DFT results

gaseous GaCl2(OtBu), name: (tert-butoxo)dichlorogallium | ωB97M-V without VV10//ωB97X-D3(BJ) (remark: not checked against measurements) | isotropic static electronic polarizability 16.1 Å3
gaseous MoH2Cl3, name: trichlorodihydridomolybdenum | ωB97M-V without VV10//ωB97X-D3(BJ) (remark: not checked against measurements) | isotropic static electronic polarizability 13.1 Å3
gaseous SnHCl3, name: trichlorohydridotin | ωB97M-V without VV10//ωB97X-D3(BJ) (remark: not checked against measurements) | isotropic static electronic polarizability 11.8 Å3
gaseous WO2(OH), name: hydroxodioxotungsten | ωB97M-V without VV10//ωB97X-D3(BJ) (remark: not checked against measurements) | isotropic static electronic polarizability 7.19 Å3
gaseous ZnMePh, name: methyl(phenyl)zinc | ωB97M-V without VV10//ωB97X-D3(BJ) (remark: not checked against measurements) | isotropic static electronic polarizability 16.2 Å3
gaseous ZrCpH2, name: (cyclopentadienyl)dihydridozirconium | ωB97M-V without VV10//ωB97X-D3(BJ) (remark: not checked against measurements) | isotropic static electronic polarizability 15.7 Å3
gaseous Mo(EtCp)(CO), name: carbonyl(ethylcyclopentadienyl)molybdenum | ωB97M-V without VV10//ωB97X-D3(BJ) (remark: not checked against measurements) | isotropic static electronic polarizability 19.9 Å3
gaseous Hf(OH)4, name: tetrahydroxohafnium | ωB97M-V without VV10//ωB97X-D3(BJ) (remark: not checked against measurements) | isotropic static electronic polarizability 8.18 Å3
gaseous MoCl3(PMe3), name: trichloro(trimethylphosphine)molybdenum | ωB97M-V without VV10//ωB97X-D3(BJ) (remark: not checked against measurements; a ground state's spin is unsure) | isotropic static electronic polarizability 21.8 Å3
gaseous OsH4, name: osmium tetrahydride | ωB97M-V without VV10//ωB97X-D3(BJ) (remark: not checked against measurements) | isotropic static electronic polarizability 6.52 Å3
gaseous YCp2, name: bis(cyclopentadienyl)yttrium | ωB97M-V without VV10//ωB97X-D3(BJ) (remark: not checked against measurements) | isotropic static electronic polarizability 31.8 Å3
gaseous Pb(OH)4, name: tetrahydroxolead | ωB97M-V without VV10//ωB97X-D3(BJ) (remark: not checked against measurements) | isotropic static electronic polarizability 9.22 Å3
gaseous RuCpCl(CO), name: carbonylchloro(cyclopentadienyl)ruthenium | ωB97M-V without VV10//ωB97X-D3(BJ) (remark: not checked against measurements) | isotropic static electronic polarizability 17.2 Å3
gaseous Hf(NEtMe)4, name: tetrakis(ethylmethylamido)hafnium (TEMAH) | ωB97M-V without VV10//ωB97X-D3(BJ) (remark: not checked against measurements) | isotropic static electronic polarizability 34.1 Å3
gaseous Si(allyl)F3, name: (allyl)trifluorosilane | ωB97M-V without VV10//ωB97X-D3(BJ) (remark: not checked against measurements) | isotropic static electronic polarizability 8.85 Å3
gaseous TaEtCl3, name: trichloro(ethyl)tantalum | ωB97M-V without VV10//ωB97X-D3(BJ) (remark: not checked against measurements) | isotropic static electronic polarizability 16.5 Å3
gaseous RuF(CO)3, name: tricarbonylfluororuthenium | ωB97M-V without VV10//ωB97X-D3(BJ) (remark: not checked against measurements) | isotropic static electronic polarizability 12.0 Å3
gaseous MoO2Cl2(AsH3), name: (arsine)dichlorodioxomolybdenum | ωB97M-V without VV10//ωB97X-D3(BJ) (remark: not checked against measurements) | isotropic static electronic polarizability 16.0 Å3
gaseous GeH3(OSiMe3), name: (trimethylsiloxy)germane | ωB97M-V without VV10//ωB97X-D3(BJ) (remark: not checked against measurements) | isotropic static electronic polarizability 14.3 Å3
gaseous Nb(NtBu)Cl2, name: (tert-butylimido)dichloroniobium | ωB97M-V without VV10//ωB97X-D3(BJ) (remark: not checked against measurements) | isotropic static electronic polarizability 19.6 Å3
gaseous WH2Cl3, name: trichlorodihydridotungsten | ωB97M-V without VV10//ωB97X-D3(BJ) (remark: not checked against measurements; a structure keeps a stray imaginary mode) | isotropic static electronic polarizability 13.1 Å3
gaseous TaF(NH2), name: amidofluorotantalum | ωB97M-V without VV10//ωB97X-D3(BJ) (remark: not checked against measurements; a ground state's spin is unsure) | isotropic static electronic polarizability 10.5 Å3
gaseous SnCl3(NCO), name: trichloro(isocyanato)tin | ωB97M-V without VV10//ωB97X-D3(BJ) (remark: not checked against measurements) | isotropic static electronic polarizability 14.5 Å3
gaseous Hf(NEt2)4, name: tetrakis(diethylamido)hafnium | ωB97M-V without VV10//ωB97X-D3(BJ) (remark: not checked against measurements) | isotropic static electronic polarizability 40.8 Å3
gaseous BCl3(py), name: trichloro(pyridine)boron | ωB97M-V without VV10//ωB97X-D3(BJ) (remark: not checked against measurements) | isotropic static electronic polarizability 17.8 Å3
gaseous SiEtCl, name: chloro(ethyl)silicon | ωB97M-V without VV10//ωB97X-D3(BJ) (remark: not checked against measurements) | isotropic static electronic polarizability 10.7 Å3
gaseous Rh(iPr-amd)(CO), name: carbonyl(N,N'-diisopropylacetamidinato)rhodium | ωB97M-V without VV10//ωB97X-D3(BJ) (remark: not checked against measurements) | isotropic static electronic polarizability 24.5 Å3
gaseous Ta(NtBu)F2, name: (tert-butylimido)difluorotantalum | ωB97M-V without VV10//ωB97X-D3(BJ) (remark: not checked against measurements) | isotropic static electronic polarizability 15.2 Å3
gaseous PF4, name: phosphorus tetrafluoride | ωB97M-V without VV10//ωB97X-D3(BJ) (remark: not checked against measurements) | isotropic static electronic polarizability 4.18 Å3
gaseous ZrCp(NH2)2, name: diamido(cyclopentadienyl)zirconium | ωB97M-V without VV10//ωB97X-D3(BJ) (remark: not checked against measurements) | isotropic static electronic polarizability 17.4 Å3
gaseous Co(SiCl3)(CO)4, name: tetracarbonyl(trichlorosilyl)cobalt | ωB97M-V without VV10//ωB97X-D3(BJ) (remark: not checked against measurements) | isotropic static electronic polarizability 22.1 Å3
gaseous SiEt2Cl, name: chlorodiethylsilicon | ωB97M-V without VV10//ωB97X-D3(BJ) (remark: not checked against measurements) | isotropic static electronic polarizability 14.2 Å3